Computed values

r2SCAN, fully quasi-harmonic gives MoAsP [Cmc2₁] an orientationally averaged coefficient of linear thermal expansion αL at 300 K from fully quasiharmonic r²SCAN calculations of 6.6 ppm/°C.

r2SCAN gives TmPt2B [P6222] an orientationally averaged coefficient of linear thermal expansion αL at 300 K from fully quasiharmonic r²SCAN calculations of 7.8 ppm/°C and an absolute ratio of negative- to positive-Grüneisen mode contributions to thermal expansion at 300 K, calculated with r²SCAN of 0.0 %.

r2SCAN predicts that Al₉Au [Cmcm] has an orientationally averaged coefficient of linear thermal expansion αL at 300 K from fully quasiharmonic r²SCAN calculations of 16.9 ppm/°C and a fraction of the positive thermal expansion cancelled by negative-Grüneisen phonons at 300 K (r2SCAN) of 0.0 %.

r2SCAN gives ZnV2O6 [P-1] an orientationally averaged coefficient of linear thermal expansion αL at 300 K from fully quasiharmonic r²SCAN calculations of 13.4 ppm/°C, an absolute ratio of negative- to positive-Grüneisen mode contributions to thermal expansion at 300 K, calculated with r²SCAN of 0.0 % and an absolute difference between the r2SCAN mean linear thermal expansion coefficient at 300 K and 17 × 10⁻⁶/K of 5.0 ppm/°C.

r2SCAN predicts that NaLaS2 [Fd-3m] has an orientationally averaged coefficient of linear thermal expansion αL at 300 K from fully quasiharmonic r²SCAN calculations of 20.5 ppm/°C and an absolute ratio of negative- to positive-Grüneisen mode contributions to thermal expansion at 300 K, calculated with r²SCAN of 1 %.

r2SCAN predicts that lithium zirconium nitride [P-3m1] has an orientationally averaged coefficient of linear thermal expansion αL at 300 K from fully quasiharmonic r²SCAN calculations of 12.9 ppm/°C and a fraction of the positive thermal expansion cancelled by negative-Grüneisen phonons at 300 K (r2SCAN) of 0.0 %.

r2SCAN predicts that Tm2Ir9B6 [P6/mmm] has an orientationally averaged coefficient of linear thermal expansion αL at 300 K from fully quasiharmonic r²SCAN calculations of 6.6 ppm/°C and an absolute ratio of negative- to positive-Grüneisen mode contributions to thermal expansion at 300 K, calculated with r²SCAN of 0.0 %.

r2SCAN gives CrHo₂O₆ [I4₁/acd] an orientationally averaged coefficient of linear thermal expansion αL at 300 K from fully quasiharmonic r²SCAN calculations of 13.2 ppm/°C and an absolute ratio of negative- to positive-Grüneisen mode contributions to thermal expansion at 300 K, calculated with r²SCAN of 0.0 %.

r2SCAN, fully quasi-harmonic predicts that CaAl2Sb2O7 [R32] has an orientationally averaged coefficient of linear thermal expansion αL at 300 K from fully quasiharmonic r²SCAN calculations of 6.4 ppm/°C.

r2SCAN, fully quasi-harmonic gives dolomite-type BaSnB₂O₆ an orientationally averaged coefficient of linear thermal expansion αL at 300 K from fully quasiharmonic r²SCAN calculations of 3.2 ppm/°C. Measurements on BaSnB2O6 (R-3) find a linear thermal expansion coefficient of 5.4 10⁻⁶/K (low-temperature cofired ceramic).

r2SCAN, fully quasi-harmonic predicts that ScHTe [P-6m2] has an orientationally averaged coefficient of linear thermal expansion αL at 300 K from fully quasiharmonic r²SCAN calculations of 15.8 ppm/°C.

r2SCAN predicts that perovskite KMgF3 [Pm-3m] has an orientationally averaged coefficient of linear thermal expansion αL at 300 K from fully quasiharmonic r²SCAN calculations of 19.8 ppm/°C and an absolute ratio of negative- to positive-Grüneisen mode contributions to thermal expansion at 300 K, calculated with r²SCAN of 0.0 %.

r2SCAN, fully quasi-harmonic predicts that SrS2 [C2/c] has an orientationally averaged coefficient of linear thermal expansion αL at 300 K from fully quasiharmonic r²SCAN calculations of 17.6 ppm/°C.

r2SCAN predicts that Ga₃Dy [Pm-3m] has an orientationally averaged coefficient of linear thermal expansion αL at 300 K from fully quasiharmonic r²SCAN calculations of 20.3 ppm/°C and an absolute ratio of negative- to positive-Grüneisen mode contributions to thermal expansion at 300 K, calculated with r²SCAN of 0.0 %.

r2SCAN predicts that BaTaNbO6 [Pmc21] has an orientationally averaged coefficient of linear thermal expansion αL at 300 K from fully quasiharmonic r²SCAN calculations of 7.2 ppm/°C and a fraction of the positive thermal expansion cancelled by negative-Grüneisen phonons at 300 K (r2SCAN) of 0.0 %.

r2SCAN predicts that NaLi4LuSi2O8 [Pbcm] has an orientationally averaged coefficient of linear thermal expansion αL at 300 K from fully quasiharmonic r²SCAN calculations of 12.2 ppm/°C, an absolute ratio of negative- to positive-Grüneisen mode contributions to thermal expansion at 300 K, calculated with r²SCAN of 0.0 % and an absolute difference between the r2SCAN mean linear thermal expansion coefficient at 300 K and 17 × 10⁻⁶/K of 5.5 ppm/°C.

r2SCAN, fully quasi-harmonic gives LaKO₂ [R-3m] an orientationally averaged coefficient of linear thermal expansion αL at 300 K from fully quasiharmonic r²SCAN calculations of 16.1 ppm/°C.

r2SCAN predicts that SmNbO4 [P21/c] has an orientationally averaged coefficient of linear thermal expansion αL at 300 K from fully quasiharmonic r²SCAN calculations of 8.7 ppm/°C and an absolute ratio of negative- to positive-Grüneisen mode contributions to thermal expansion at 300 K, calculated with r²SCAN of 0.0 %.

r2SCAN predicts that B1 lanthanum monosulfide has an orientationally averaged coefficient of linear thermal expansion αL at 300 K from fully quasiharmonic r²SCAN calculations of 10.4 ppm/°C and an absolute ratio of negative- to positive-Grüneisen mode contributions to thermal expansion at 300 K, calculated with r²SCAN of 1 %. In the lab, it shows a linear thermal expansion coefficient of 11.6 10⁻⁶/K (cubic).

r2SCAN gives Nb₆Zr₃Ge₂C₇ [R-3m] an orientationally averaged coefficient of linear thermal expansion αL at 300 K from fully quasiharmonic r²SCAN calculations of 7.0 ppm/°C and a fraction of the positive thermal expansion cancelled by negative-Grüneisen phonons at 300 K (r2SCAN) of 0.0 %.

r2SCAN, fully quasi-harmonic predicts that Be₂CaP₂ [P-3m1] has an orientationally averaged coefficient of linear thermal expansion αL at 300 K from fully quasiharmonic r²SCAN calculations of 10.9 ppm/°C.

r2SCAN gives Sn₃Li [R-3m] an orientationally averaged coefficient of linear thermal expansion αL at 300 K from fully quasiharmonic r²SCAN calculations of 12.7 ppm/°C, an absolute ratio of negative- to positive-Grüneisen mode contributions to thermal expansion at 300 K, calculated with r²SCAN of 12 % and a classical-limit thermal pressure coefficient (r2SCAN) of 1.34 MPa/K.

r2SCAN predicts that RuMgB [Fddd] has an orientationally averaged coefficient of linear thermal expansion αL at 300 K from fully quasiharmonic r²SCAN calculations of 7.0 ppm/°C and an absolute ratio of negative- to positive-Grüneisen mode contributions to thermal expansion at 300 K, calculated with r²SCAN of 0.0 %.